DFT results

PET-OMat-S (machine-learned potential) gives V2Cr3 (I4/mmm) (remark: without LO-TO splitting) a top zone-centre optical mode of 323 cm⁻¹. rev-vdW-DF2 gives YGa3 (Pm-3m) (remark: without LO-TO splitting) a top zone-centre optical mode of 194 cm⁻¹. DFT (r2SCAN) predicts that CdZnSeTe (R3m) (remark: without LO-TO splitting) has a top zone-centre optical mode of 182 cm⁻¹. MACE-MPA-0 (machine-learned potential) predicts that BaCuTeO6 (P312) (remark: without LO-TO splitting) has a top zone-centre optical mode of 621 cm⁻¹.